First-principles data

Crystal	Space group	System	Functional	Remark	Result
Ag₂Cl₆Zr	R3̄, no. 148	-	r2SCAN meta-GGA	doubtful: it includes the strain energy of another functional's geometry	formation energy -1.44 eV/atom
ThSi2-type YSi2	I41/amd	-	r2SCAN meta-GGA	-	density of states within about 0.2 eV of the Fermi level 0.404 states/eV per atom
Ba₃Hg₂P₄	C2/m, no. 12	-	r2SCAN meta-GGA	-	formation energy -0.87 eV/atom
MoNi2Si2	P4/mbm	(100) surface, 13.4 Å film	DFT-LDA	-	density of states within about 0.2 eV of the Fermi level 0.494 states/eV per atom
P₆Pt₄Sr	C2/c, no. 15	-	r2SCAN meta-GGA	-	calculated widest gap near the Fermi level 0.531 eV; calculated gap between filled and empty levels 0.531 eV
Cu₂TaTi₃	P4/mmm, no. 123	-	HSE06 hybrid DFT	doubtful: this method may have relaxed the cell to another structure than the given one	elastic constant C33 164.2 GPa; elastic constant C44 77.60 GPa
BaLa₂O₆Sn	P2₁/c, no. 14	(0 0 1) surface, 17.4 Å film	r2SCAN meta-GGA	-	ionization energy 3.96 eV
HfZr3STe7	P3m1	Ti substituting for Hf, 1 in 4	rev-vdW-DF2	doubtful: it includes the strain energy of another functional's geometry	substitution energy 0.49 eV